First-principles data

When Li2CdSiSe2Te2 (Fmm2) is calculated with HSE, the cell volume per atom is 27.1 Å3/atom.